compound  symmetry  system  functional  result
HgCu$_2$GeS$_2$Te$_2$  C2  -  MACE-MPA-0 (machine-learned potential)  bulk modulus B$_0$ 46 GPa
Pd$_6$GeSi$_2$  P$\bar{6}$  -  rSCAN  volume 14.4 Å3/atom
NbCu5  F-43m  at 6 GPa  PBEsol+DMFT  largest paramagnetic-state d-shell local moment at long times 0.163 μB; largest instantaneous d-electron local moment 1.818 μB; effective mass enhancement 1.088
In3BNP3  Cm  -  DFT-r2SCAN  volume 19.5 Å3/atom